Computed values

The point defect V_Au⁰ in orthorhombic Sc₅Rh₂Au (No. 69) (32-atom host supercell, chemical potentials taken from the elemental phases) was studied in r2SCAN-L (remark: doubtful: it includes the strain energy of another functional's geometry), where its defect formation energy equals 2.73 eV.